Calculations on a (100) slab of AgW in Cmme (4.7 Å thick layer) with PBEsol yield a surface energy per unit area of 1.94 J/m^2.